Simulation summary

alpha-quartz SiO₂(0001) bearing 9.7 geminal silanol groups per square nanometer, C atom (in C12H33N4Zr; bonded to 3 H and C; C-C 1.52 Å; one of 3 alike) of reacted Zr(NEtMe)4 (turned into C12H33N4Zr (with H from the slab, on O)), adsorption density 0.70 nm⁻² / r²SCAN ΔSCF on r²SCAN+rVV10 geometries (remark: not checked against measurements; other products may be lower) / core-level C 1s binding-energy shift (relative to C bonded to 3 H and C in gaseous Zr(NEtMe)4): -0.07 eV / initial-state part of the C 1s shift (relative to C bonded to 3 H and C in gaseous Zr(NEtMe)4): 0.54 eV / final-state (screening) part of the C 1s shift (relative to C bonded to 3 H and C in gaseous Zr(NEtMe)4): -0.61 eV
reactant adduct in the vapor-phase ligand-exchange step SiCl₄ + Al(C₂H₅)₃ → SiCl₃CH₂CH₃ + Al(C₂H₅)₂Cl, total electron spin 0 / PBE0-D3(BJ)//ωB97X-D3(BJ) (remark: not checked against measurements) / ΔH_298 with respect to the isolated reactants: -22.0 kJ mol⁻¹